First-principles data

Ag1 In2 Y2 [C2/m]
functional: DFT (r2SCAN)
field gradient Vzz (Ag): 6.87 ×10²¹ V/m²
field gradient's asymmetry (Ag): 0.04

Ba3 N1 P1 [P6_3/mmc]
functional: r2SCAN+rVV10
field gradient Vzz (Ba): -7.07 ×10²¹ V/m²
field gradient's asymmetry (Ba): 0.40
quadrupole coupling size (Ba): 40.3 MHz
highest NQR line (Ba): 20.7 MHz
field gradient Vzz (P): 1.29 ×10²¹ V/m²
field gradient's asymmetry (P): 0.00

Li2B10H10 [P6422]
functional: DFT (r2SCAN)
field gradient Vzz (Li): -0.042 ×10²¹ V/m²
field gradient's asymmetry (Li): 0.64
quadrupole coupling size (Li): 0.041 MHz
highest NQR line (Li): 0.022 MHz

Ag1 Cd1 F6 In1 [P4_2nm]
functional: DFT (r2SCAN)
field gradient Vzz (Ag): 3.36 ×10²¹ V/m²
field gradient's asymmetry (Ag): 0.92
field gradient Vzz (Cd): 3.64 ×10²¹ V/m²
field gradient's asymmetry (Cd): 0.04
field gradient Vzz (In): 3.49 ×10²¹ V/m²
field gradient's asymmetry (In): 0.45

C9H22ClNO6 [P-1]
functional: r2SCAN+rVV10
field gradient Vzz (N): -2.70 ×10²¹ V/m²
field gradient's asymmetry (N): 0.07
quadrupole coupling size (N): 1.34 MHz
highest NQR line (N): 1.03 MHz
field gradient Vzz (Cl): 3.79 ×10²¹ V/m²
field gradient's asymmetry (Cl): 0.68

F6 Ge1 K2 Zn1 [R-3]
functional: DFT (r2SCAN)
field gradient Vzz (K): 0.56 ×10²¹ V/m²
field gradient's asymmetry (K): 0.00
quadrupole coupling size (K): 0.812 MHz
highest NQR line (K): 0.406 MHz
field gradient Vzz (Zn): 0.26 ×10²¹ V/m²
field gradient's asymmetry (Zn): 0.00

Au6 Ca1 Mg2 [Immm]
functional: DFT (r2SCAN)
field gradient Vzz (Ca): -1.37 ×10²¹ V/m²
field gradient's asymmetry (Ca): 0.39
quadrupole coupling size (Ca): 1.35 MHz
highest NQR line (Ca): 0.285 MHz
field gradient Vzz (Mg): 0.58 ×10²¹ V/m²
field gradient's asymmetry (Mg): 0.51

Ru1 Si1 Sm1 [P4/nmm]
functional: DFT (r2SCAN)
field gradient Vzz (Ru): 5.71 ×10²¹ V/m²
field gradient's asymmetry (Ru): 0.00
quadrupole coupling size (Ru): 63.5 MHz
highest NQR line (Ru): 19.0 MHz
field gradient Vzz (Si): 0.12 ×10²¹ V/m²
field gradient's asymmetry (Si): 0.00

Ag1 Cs1 Hg1 Te2 [C2/m]
functional: r2SCAN+rVV10
field gradient Vzz (Cs): 4.52 ×10²¹ V/m²
field gradient's asymmetry (Cs): 0.83
quadrupole coupling size (Cs): 0.375 MHz
highest NQR line (Cs): 0.074 MHz
field gradient Vzz (Ag): 10.9 ×10²¹ V/m²
field gradient's asymmetry (Ag): 0.06

Cl6 Li1 Mg1 Y1 [P-31c]
functional: DFT (r2SCAN)
field gradient Vzz (Li): -0.007 ×10²¹ V/m²
field gradient's asymmetry (Li): 0.00
quadrupole coupling size (Li): 0.0072 MHz
highest NQR line (Li): 0.0036 MHz
field gradient Vzz (Y): 2.27 ×10²¹ V/m²
field gradient's asymmetry (Y): 0.00

B2 Ca1 La1 Ni8 [P6/mmm]
functional: DFT (r2SCAN)
field gradient Vzz (Ca): 4.57 ×10²¹ V/m²
field gradient's asymmetry (Ca): 0.00
quadrupole coupling size (Ca): 4.50 MHz
highest NQR line (Ca): 0.965 MHz
field gradient Vzz (La): 8.31 ×10²¹ V/m²
field gradient's asymmetry (La): 0.00

Rb2SrV4O12 [P4/nbm]
functional: DFT (r2SCAN)
field gradient Vzz (Rb): 2.23 ×10²¹ V/m²
field gradient's asymmetry (Rb): 0.74
quadrupole coupling size (Rb): 7.19 MHz
highest NQR line (Rb): 3.91 MHz
field gradient Vzz (Sr): 0.22 ×10²¹ V/m²
field gradient's asymmetry (Sr): 0.00

CsNaU2O7 [P4/mmm]
functional: DFT (r2SCAN)
field gradient Vzz (Cs): 3.51 ×10²¹ V/m²
field gradient's asymmetry (Cs): 0.00
quadrupole coupling size (Cs): 0.291 MHz
highest NQR line (Cs): 0.062 MHz
field gradient Vzz (Na): -0.177 ×10²¹ V/m²
field gradient's asymmetry (Na): 0.00

B5 Gd1 Ni1 O10 [P2_1/c]
functional: r2SCAN+U
field gradient Vzz (Gd): -25.4 ×10²¹ V/m²
field gradient's asymmetry (Gd): 0.46
quadrupole coupling size (Gd): 779 MHz
highest NQR line (Gd): 403 MHz
field gradient Vzz (Ni): 4.22 ×10²¹ V/m²
field gradient's asymmetry (Ni): 0.54

Ti3Cu3N [Fd-3m]
functional: DFT (r2SCAN)
field gradient Vzz (Ti): -4.57 ×10²¹ V/m²
field gradient's asymmetry (Ti): 0.53
quadrupole coupling size (Ti): 27.3 MHz
highest NQR line (Ti): 5.68 MHz
field gradient Vzz (N): -0.33 ×10²¹ V/m²
field gradient's asymmetry (N): 0.00

ScHfPTe [R3m]
functional: DFT (r2SCAN)
field gradient Vzz (Sc): 0.67 ×10²¹ V/m²
field gradient's asymmetry (Sc): 0.00
quadrupole coupling size (Sc): 3.57 MHz
highest NQR line (Sc): 0.765 MHz
field gradient Vzz (Hf): 0.82 ×10²¹ V/m²
field gradient's asymmetry (Hf): 0.00